Calculated properties

[B2GP-PLYP-D3(BJ)//ωB97X-D3(BJ)] gaseous TeMe(NiPr2), name: (diisopropylamido)(methyl)tellurium (remark: not checked against measurements): ionization energy without geometry relaxation = 7.51 eV, adiabatic EA (anion relaxes to weakly associated fragments) = 0.28 eV, vertical detachment energy of the anion (weakly bound fragments) = 1.93 eV
[B2GP-PLYP-D3(BJ)//ωB97X-D3(BJ)] gaseous VH(vinyl)3, name: hydridotrivinylvanadium (remark: not checked against measurements): ionization energy without geometry relaxation = 6.53 eV, adiabatic ionization energy (rearranged cation) = 4.30 eV, VEA = 0.36 eV, adiabatic electron affinity (AEA) for forming the rearranged anion = 1.78 eV, vertical detachment energy (VDE) of the structurally rearranged anion = 2.32 eV